At the r²SCAN+rVV10 level, a shorted capacitor of polar (Pca21) Hf0.5Zr0.5O2 (111) between Ru(0001) electrodes (10 cation planes thick, ordered alloy, hcp Ru strained to fit the film, abrupt single-domain model, polarization counted from cubic fluorite, at the interface that the polarization points toward) (remark: not checked against measurements) shows an areal density of contacts from the film's O to the electrode's Ru of 6.6 per nm², a shortest length of contacts from the film's O to the electrode's Ru of 2.04 Å, a mean length of contacts from the film's O to the electrode's Ru of 2.08 Å, an areal density of contacts from the film's Zr to the electrode's Ru of 17.7 per nm², a shortest length of contacts from the film's Zr to the electrode's Ru of 2.95 Å and a mean length of contacts from the film's Zr to the electrode's Ru of 3.40 Å.